Calculated properties

compound, symmetry, case, method, volume [Å³/atom]
InGa3As4, Pmm2, -1% biaxial strain in the (010) plane, LDA, 23.2
YCuSe2, "Pnma, No. 62", -, PET-OMat-S (machine-learned potential), 23.6